Calculated properties

| Compound | Space group | Case | Method | Remark | Mean magnitude of the group velocity on the Fermi surface [10⁵ m/s] |
|---|---|---|---|---|---|
| Ag2CuSb | P3m1 | at 2.5 GPa | r²SCAN | doubtful: the k-mesh, or the interpolation on it, may be too coarse | 9.003 |
| titanium germanide TiGe | P6_3/mmc, hexagonal | - | PBEsol | doubtful | 2.711 |